Computed values

* Ga2Al4PAs5 (Cm): GGA-PBEsol calculated widest gap near the Fermi level 1.033 eV, calculated gap between filled and empty levels 1.033 eV
* Ca3MnO4 (C2/m), biaxially strained by +0.5% in the (010) plane ({110} in cubic notation): PBE+U calculated widest gap near the Fermi level 2.615 eV, calculated gap between filled and empty levels 2.615 eV